Computed values

Calculations on a (11$\bar{2}$0)-oriented surface of rhombohedral Ba$_2$La$_2$MgTi$_3$O$_{12}$ (R$\bar{3}$, No. 148) with r2SCAN meta-GGA yield a surface energy of 1.19 J/m^2.
With r2SCAN meta-GGA, we obtain for a (110)-oriented surface of cubic CaCu$_3$O$_4$ (Pm$\bar{3}$n, No. 223) a surface energy of 1.34 J/m^2.